Calculated properties

trigonal SnPtS4 [P-3m1, no. 164], Sb(Sn) defect, under +2% of biaxial strain in the (0001) plane, 1 in 4
functional: PBE+D3(BJ)
substitution energy: 1.0 eV

Ti5Nb [Cm], (010) surface, 7.1 Å film
functional: PBE
work function: 3.3 eV

orthorhombic NbVO5 [Pmn21, no. 31], (100) slab, 5.6 Å film
functional: PBE
mean distance to the nearest neighbour: 1.734 Å
distance between the film's outermost nuclei: 5.534 Å
shortest distance between two atoms: 1.587 Å

orthorhombic HfO2 (hafnium oxide) [Pca21, no. 29]
functional: PBE
lattice constant a: 5.267 Å
lattice constant b: 5.048 Å
lattice constant c: 5.079 Å